Simulation summary

single Ir adatom on α-cristobalite SiO2(101) with 4.9 NH2 per nm², without surface reaction / rev-vdW-DF2 (remark: the same calculation in r2SCAN+rVV10 missed its lab check; the surface is metastable, as it has a lower form) / E_b = E_slab + E_atom − E_slab+atom 3.22 eV
Zn/TiN(111) (Ti-terminated, clean), single adatom, without surface reaction / r2SCAN+rVV10 (remark: this method missed its lab check; the slab's magnetism may be an artefact) / E_b = E_slab + E_atom − E_slab+atom 1.91 eV
single Cu adatom on monolayer h-BN, without surface reaction / DFT (PBEsol) (remark: the same calculation in r2SCAN+rVV10 missed its lab check) / E_b = E_slab + E_atom − E_slab+atom 0.48 eV
Ta_1 on clean MgO(100), without surface reaction / DFT (PBEsol) (remark: the same calculation in r2SCAN+rVV10 missed its lab check) / E_b = E_slab + E_atom − E_slab+atom 2.21 eV
lone Al adatom on H/Si(111) with every first-layer Si atom bearing one H, without surface reaction / HSE06+D3(BJ)//r2SCAN+rVV10 (remark: the same calculation in r2SCAN+rVV10 missed its lab check; the program warned about an electronic state) / E_b = E_slab + E_atom − E_slab+atom 1.05 eV
Sn adatom on Ti(0001), without surface reaction / DFT (PBEsol) (remark: the same calculation in r2SCAN+rVV10 missed its lab check; the program warned about an electronic state; the slab's magnetism may be an artefact) / E_b = E_slab + E_atom − E_slab+atom 4.56 eV
Ru_1 on clean InP(110), reactive adsorption included / r2SCAN+rVV10 (remark: this method missed its lab check; an atom lies within the surface; it reacts with the surface, and a lower structure may well be missing) / E_b = E_slab + E_atom − E_slab+atom 4.22 eV
individual Ta adatom on monolayer graphene, without surface reaction / rev-vdW-DF2 (remark: the same calculation in r2SCAN+rVV10 missed its lab check) / E_b = E_slab + E_atom − E_slab+atom 1.66 eV
single Ir adatom on chlorinated monoclinic HfO2(-111), with 2.3 terminal Cl and 6.9 bridging Cl per nm², reactive adsorption included / DFT (PBEsol) (remark: the same calculation in r2SCAN+rVV10 missed its lab check; it reacts with the surface, and a lower structure may well be missing) / E_b = E_slab + E_atom − E_slab+atom 4.93 eV
a single Ir adatom on Ru(0001), with a full layer of H in fcc hollows, including any reaction with the surface / DFT (PBEsol) (remark: the same calculation in r2SCAN+rVV10 missed its lab check; it reacts with the surface, and a lower structure may well be missing) / E_b = E_slab + E_atom − E_slab+atom 6.16 eV
single Ir atom adsorbed on monolayer 1T-HfS2, reactive adsorption included / HSE06+D3(BJ)//r2SCAN+rVV10 (remark: the same calculation in r2SCAN+rVV10 missed its lab check; it reacts with the surface, and a lower structure may well be missing) / E_b = E_slab + E_atom − E_slab+atom 4.74 eV
Mo adatom on Ir(111), without surface reaction / RPBE (remark: the same calculation in r2SCAN+rVV10 missed its lab check) / E_b = E_slab + E_atom − E_slab+atom 4.59 eV